| compound | space group | theory | result | measured |
|---|---|---|---|---|
| ditantalum pentoxide | Pmmm, No. 47 | HSE | calculated energy gap 1.58 eV | Ta2O5 (phase not stated): band gap = 4.0 eV (approximate) |
| W2CrB5 | Amm2, No. 38 | r²SCAN | atomic volume 9.0 A^3/atom | - |
| CsLi2CoH6 | Cmmm, No. 65 | GGA-PBE | total magnetic moment per atom 0.00 μ_B/atom | - |
| AgFeOF2 | F222, No. 22 | r2SCAN+U | heat of formation -1.68 eV/atom | - |
| BaYFe4O7 | C2, No. 5 | r2SCAN+U | heat of formation -2.23 eV/atom | - |
| Rb3AuC4 | I4/mmm, No. 139 | r²SCAN | r2SCAN electronic dielectric constant 2.70 | - |
| InI | Cmcm | r2SCAN+rVV10 | crystallographic density Dx 5.58 g cm⁻³; formation energy with respect to competing phases -50 meV atom⁻¹; cohesion energy 2.57 eV/atom | density = 5310 kg/m³, cohesive energy = 2.35 eV per atom |
| RbHgF2 | I4/mmm, No. 139 | r²SCAN | total magnetic moment per atom 0.00 μ_B/atom | - |
| Li3GaB2O6 | I-42d, No. 122 | r²SCAN | calculated energy gap 5.87 eV | - |
| YAl(BO3)2 | R-3, No. 148 | GGA-PBE | calculated minimum direct band gap 5.55 eV | - |
| Fr2TeAt6 | P-3m1, No. 164 | r2SCAN+rVV10 | total magnetic moment per atom 0.00 μ_B/atom | - |
| HfInB | P-6m2, No. 187 | r²SCAN | crystallographic density Dx 10.17 g cm⁻³; cohesion energy 5.60 eV/atom; N(EF) 0.41 per eV per atom | - |